{"compound": "free-standing (011) slab of polar orthorhombic (Pca21) Hf0.5Zr0.5O2 with 8 cation layers", "system": "c as the polar axis, Hf layers alternating with Zr layers, 37 Å² surface cell with 2 H⁺ bound to the negative side and 2 OH⁻ to the positive side", "method": "LDA on r2SCAN+rVV10 geometries", "remark": "not checked against measurements; includes the effect of the field from its faces' net charge; the bare film is only metastable; it may have no barrier to the lower form; only metastable", "E_ads per charge pair put on the faces of the bare film by taking up H2O (negative if favourable) [eV]": -2.107}
{"compound": "free-standing (101) slab of polar orthorhombic (Pca21) ZrO2 with 8 cation layers", "system": "polar c axis, 1 NH substituting for O per face in a 37 Å² surface cell", "method": "PBEsol on r2SCAN+rVV10 geometries", "remark": "not checked against measurements; includes the effect of the field from its faces' net charge; the bare film is only metastable; it may have no barrier to the lower form; only metastable", "E_sub per O replaced by NH (referenced to the clean slab, NH3 consumed, H2O formed, negative if favored) [eV]": 0.829}
{"compound": "unsupported (112) nanosheet comprising 8 cationic layers of t-HfO2 (P42/nmc)", "system": "indexing cell: 3.6 × 3.6 × 5.2 Å, surface substitution: 3 O by 2 N, substitutions per face: 1 per 36 Å² cell", "method": "LDA on r2SCAN+rVV10 geometries", "remark": "not checked against measurements; the bare film is only metastable; it may have no barrier to the lower form; only metastable", "reaction energy per 3 O replaced by 2 N in the bare film, consuming NH3 and releasing H2O (negative if favorable) [eV]": 4.249}